reaction Ru(cod)(CO)3* → Ru(cyclo[CCH2CH2CHCHCH2CH2CH])(CO)3* + H* on Ru(0001) precovered with 7.5 CO per nm², 1.59 nm² cell, cod: 1,5-cyclooctadiene by rev-vdW-DF2 (remark: this method missed its lab check on clean surfaces' barriers; a ligand is bound by another atom than usual) → activation energy from the adsorbed reactant 0.53 eV
surface reaction Ir(hfac)(CO)2* -> Ir(CF3C(O)CC(CF3)O)(CO)2* + H* over the (211) facet of Ir precovered with 7.7 CO per nm², 1.82 nm² cell, hfac: hexafluoroacetylacetonate by r2SCAN+rVV10//rev-vdW-DF2 (remark: the same calculation in rev-vdW-DF2 missed its lab check on clean surfaces' barriers; it may split as it lands) → activation energy from the adsorbed reactant 1.40 eV
the reaction HCOOH* → HCOO* + H* on Mo(110) precovered with 1.8 CH2CHCHCH2 per nm², 1.12 nm² cell by r2SCAN+rVV10//rev-vdW-DF2 (remark: the same calculation in rev-vdW-DF2 missed its lab check on clean surfaces' barriers; the layer has a lower arrangement that the search missed) → activation energy from the adsorbed reactant 0.51 eV, activation energy of the reverse reaction from the separately adsorbed products 2.14 eV, change in apparent activation energy relative to the clean surface, both measured from the gas phase -0.03 eV
reaction Rh(cod)(Cp)* → Rh(Cp)* + cod* on Rh(211) precovered with 7.9 O per nm², 1.78 nm² cell, cod: 1,5-cyclooctadiene by rev-vdW-DF2 (remark: this method missed its lab check on clean surfaces' barriers; the surface itself rearranges; the layer rearranges into a higher form than its reference, and a lower one may exist; an adsorbate's ring lies on the surface, and has nearly left its metal; DFT didn't follow the whole path) → activation energy from the adsorbed reactant 1.04 eV
the reaction Al(N(CH3)2)(Me-amd)* → Al(Me-amd)* + N(CH3)2* on Al-terminated NiAl(100), Me-amd: N,N'-dimethylacetamidinate by rev-vdW-DF2 (remark: this method missed its lab check) → activation energy from the adsorbed reactant 0.90 eV